Simulation summary

compound; symmetry; system; method; remark; ionization energy [eV]
Hg₂SeTe(110); Pmn2₁; 12.0 Å thick; HSE; -; 5.9
FrGaP(100); Immm; 7.7 Å thick; HSE; -; 2.8
KAuO2; Cmcm; (100) surface, 6.5 Å film; r2SCAN+D4; -; 3.9
SiS2; -; (010) film, about 12 Å thick; WC; -; 6.6
SrMgBiI; R-3m; sheet, 2 layers; LDA; -; 5.1
W₄MoS₆Te₄; -; 2D sheet; HISS; doubtful; 5.3
Pb₅SSe₄(001); I4/m; 12.1 Å thick; WC; -; 4.5
FeBi₂F₈(110); C2/m; 11.5 Å thick; HISS; -; 6.9
In₃Al₂P₃Sb₂(11-20); R3m; 6.3 Å thick; HSEsol; -; 5.5
YHBrI; -; neutral H-site vacancy (VH) in a sheet, 36-atom supercell; GGA-PBEsol; doubtful; 4.0
LiSnBr₃(11-20); R3c; 3.6 Å thick; rev-vdW-DF2; -; 6.7
InSiTe₃; -; 2D sheet; vdW-DF3-opt2; -; 5.5
Hf₂CSe(11-20); R3m; 5.1 Å thick; r²SCAN; -; 3.7
KNaGdTaO5; P4/nmm; (100) surface, 5.6 Å film; HSE; -; 5.9
CuSnSbSe₃(010); P2₁/m; 6.0 Å thick; GGA-PBEsol; -; 4.9
rubidium pentafluoroantimonate(III); Cmcm; (001) surface, 13.6 Å thick; r²SCAN; -; 6.4